Computed values

According to TASK, H-decorated B_C near the interface of SiO2 on 4H-SiC(11-20) (2.2 Å from interface 1, 4H-SiC side) (remark: one site in one model; one charge is only metastable; the passivant doesn't stay bonded at the defect; includes a wider rearrangement of the stack; its depth differs with its charge; the same calculation in HSE06 missed its lab check) has an ε(+4/+3) − E_VBM, 4H-SiC of -0.26 eV, an ε(+3/+2) − E_VBM, 4H-SiC of -0.40 eV, an ε(+2/+1) − E_VBM, 4H-SiC of -0.60 eV and an ε(+2/0) − E_VBM, 4H-SiC of -0.26 eV.